Task: estimate the HSE06 result for a neutral V_O center (site 2 of 2) in YScO₃ (yttrium orthoscandate) (R3, #146) (30-atom simulation cell, with respect to the elemental phases).
Answer: energy of formation 6.72 eV

Task: estimate the SevenNet-l3i5+D3(BJ) (machine-learned potential) result for a neutral Cl vacancy in CsZnInCl6 (P312) (27-atom cell, from the pure elements).
Answer: energy of formation 1.92 eV

Task: estimate the r2SCAN+D3(BJ)-ATM result for NbSn₂ (I4/mmm, #139).
Answer: N(E) within ~0.2 eV of EF 0.359 states/eV per atom and avg. Fermi velocity vF 6.266 10⁵ m/s

Q: What does PBEsol give for a neutral Oᵢ center in La₂AgCu₃As₄ (P4̄m2, #115) (30-atom simulation cell, with respect to the elemental phases)?
A: The energy of formation is -2.03 eV.

Q: What does HISS+SOC give for a Pt_Pd center in PdGeS₃ (C2/m, #12) (16.7% Pt-doped)?
A: The theoretical largest energy gap near the Fermi level is 2.745 eV and the theoretical energy gap between occupied and unoccupied states is 2.745 eV.

Q: What does r²SCAN give for a Sb_Sn center (next to 1 Pt and 1 Sn) in Sr₃PtSn₃ (P1̄, #2) (1/12 substitution)?
A: The N(E) within ~0.4 eV of EF is 0.384 states/eV per atom.

Task: estimate the PBEsol result for a hexagonal vanadium diboride(101̄1) slab (film 15.6 angstroms in thickness).
Answer: workfunction 4.81 eV
As measured, VB2 (P6/mmm) has a work function of 3.88 eV (probably effective work function, thermionic emission).

Q: What does PBEsol give for an orthorhombic antiperovskite Sr₃SiO(0 0 1) slab (film 14.1 angstroms in thickness)?
A: The electron affinity (EA) is 1.66 eV.